Simulation summary

According to r²SCAN on HSE06 geometries, substitutional Au next to substitutional Ga in diamond cubic Si (charge -1, spin 1/2, about Cs symmetry) has a net spin on all the Au atoms of 0.17 electrons, a net spin on all the Ga atoms of 0.01 electrons and a net spin on all the Si atoms of 0.81 electrons.
According to PBEsol on HSE06 geometries, Au on the Ga site in β-Ga₂O₃ (charge +1, spin 1/2, on the Ga site with 6 O at a mean 2.00 Å, about C1 symmetry) has a net spin on all the Au atoms of 0.37 electrons, a net spin on all the Ga atoms of 0.01 electrons and a net spin on all the O atoms of 0.62 electrons.